DFT results

Q: What does HSE06 give for the (110) surface plane of ordered Sr1.5Ca0.5Zn in P4mm (10.9 Å film)?
A: The calculated Eg is 0.00 eV.

Task: estimate the HSE06 result for the (10-10) surface plane of NaTl2CrCl6 in P-3m1 (11.9 Å film).
Answer: calculated Eg 3.92 eV

Q: What does HSE06 give for B4AsP3 in P-43m?
A: The calculated Eg is 1.90 eV.

Task: estimate the PBEsol result for the (110) surface of Ca5RhPd4 in P4/mmm (9.9 Å film).
Answer: calculated Eg 0.00 eV

Q: What does HSE06 give for the (001) surface of Ni4CuSe8 in F-43m (4.9 Å film)?
A: The calculated Eg is 0.00 eV.

Q: What does r2SCAN+D4 give for the (110) surface plane of rutile MgF2 in P42/mnm (16.4 Å film)?
A: The calculated Eg is 6.96 eV.
When bulk MgF2 (P42/mnm) is measured, the optical gap is 11.8 eV (single crystal).

Task: estimate the LDA result for the (010) surface of CsRb4F5 in C2/m (6.0 Å film).
Answer: calculated Eg 4.00 eV

Task: estimate the r2SCAN result for the (001) surface plane of Mn2Fe in C2/c (7.8 Å film).
Answer: calculated Eg 0.00 eV

Q: What does HISS give for Pb3Sn2SeTe4 in I4/mmm?
A: The calculated Eg is 0.42 eV.

Q: What does PBEsol give for the (110) surface plane of MoGaO4 in I41md (4.6 Å film)?
A: The calculated Eg is 0.00 eV.

Task: estimate the HISS result for the (010) surface plane of Hg3STe2 in Cmc21 (3.8 Å film).
Answer: calculated Eg 1.92 eV

Q: What does PBEsol give for Rh2Pd in I4/mmm?
A: The calculated Eg is 0.00 eV.